First-principles data

When W on Si's site in diamond cubic Si (Fd-3m) (charge 0, spin 1, about Td symmetry, nucleus: Si with 4 Si at 2.36 Å, 3.88 Å from the atom with the most spin, mean of 12 alike) is calculated with hybrid DFT (HSE06) (remark: the isotropic part lacks core polarization), the principal ²⁹Si hyperfine value (smallest in size) is -16.1 MHz, the principal ²⁹Si hyperfine value (middle in size) is -16.1 MHz and the principal ²⁹Si hyperfine value (largest in size) is -19.4 MHz.